1. tetragonal CaCuAu3 in No. 107: r²SCAN mean interband ε2 from 800 to 2500 nm 36
2. BaSr2Al9 in R-3m: r²SCAN mean interband ε2 from 800 to 2500 nm 58
3. tetragonal Pt8Ga2As in No. 123: r²SCAN mean interband ε2 from 800 to 2500 nm 30
4. rhombohedral ThReI in No. 166: r2SCAN+rVV10 mean interband ε2 from 800 to 2500 nm 10
5. orthorhombic Ti2Zn2Al in No. 65: r²SCAN mean interband ε2 from 800 to 2500 nm 37
6. rhombohedral Zr2V3W in No. 166: r²SCAN mean interband ε2 from 800 to 2500 nm 48
7. orthorhombic Sr2Zn2Sn3 in No. 63: r²SCAN mean interband ε2 from 800 to 2500 nm 24
8. orthorhombic CaIrGe in No. 62: r²SCAN mean interband ε2 from 800 to 2500 nm 24